Computed values

formula	space group	case	method	remark	formation energy E_f [eV]
ordered Cd₀.₅Hg₀.₅S₀.₅Te₀.₅	I2₁2₁2₁	Hg_S (q = 0), pure-element reservoirs, 32-atom supercell	DFT-HSE06	doubtful: it includes the strain energy of another functional's geometry	2.38
ordered In₀.₆Al₀.₄P	Cm	V_Al (q = 0) (site 1 of 2), pure-element reservoirs, 30-atom supercell	DFT-HSE06	doubtful: it includes the strain energy of another functional's geometry	4.80
Y₅BSe₄	I4/m	V_B (q = 0), pure-element reservoirs, 40-atom supercell	r2SCAN+SOC	doubtful: it includes the strain energy of another functional's geometry	1.72
AgVF₆	P4₂/mcm	v_V (q = 0), pure-element reservoirs, 32-atom supercell	DFT-r2SCAN	-	17.13
TiSn4S2Se8	P3m1	neutral S vacancy (site 1 of 2), 45-atom cell, from the pure elements	rev-vdW-DF2	doubtful: it includes the strain energy of another functional's geometry	1.24
Rh2CoAl4	P4/mmm	neutral Co-on-Rh antisite (site 2 of 2), 28-atom cell, from the pure elements	optB86b-vdW	doubtful: it includes the strain energy of another functional's geometry	0.89
Ca₃Mg₂Cu₂P₄	P3̄m1	V_Cu (q = 0), pure-element reservoirs, 33-atom supercell	SevenNet-0 (machine-learned potential)	-	0.38
NaZnSeH	R3̄m	Na_Zn (q = 0), pure-element reservoirs, 32-atom supercell	SOGGA	-	1.45
Pt₃Ag₅	R3̄m	Hᵢ (q = 0), Pt-rich case, periodic cell with 32 atoms	r2SCAN+D3(BJ)-ATM+SOC	doubtful	-0.03
EuPt₂Si₂	Fmmm	Eu_Pt (q = 0), pure-element reservoirs, 30-atom supercell	DFT-HSE06	doubtful: it includes the strain energy of another functional's geometry	3.72
ZrCoCu4	F-43m	neutral Zr-on-Co antisite, 24-atom cell, from the pure elements	DFT-r2SCAN	-	0.53
TaReSi	P31m	neutral Si vacancy (9-fold site), 27-atom cell, from the pure elements	DFT-r2SCAN	-	1.47